self-trapped holes (a peroxide at charge +2) in amorphous In-Ga-Zn oxide (In:Ga:Zn = 2:1:3), Fermi level at the conduction band minimum, against the perfect film
functional: DFT-r2SCAN
remark: a learned potential made the glass; not checked against measurements, and a related check on crystals missed
standard deviation over sites at the top of the valence band of the formation energy (charge +2): 0.26 eV